First-principles data

At the phonons alone in r2SCAN, at 300 K level, ZrTaSi (Pnma) shows a r2SCAN electron mean free path at 300 K of 6.4 nm.
At the DFT-r2SCAN level, monoclinic ordered CuGaSe$_{0.5}$S$_{1.5}$ (C2) shows a lattice thermal conductivity along the most conductive direction at 300 K (BTE, r2SCAN) of 9.87 W/m-K.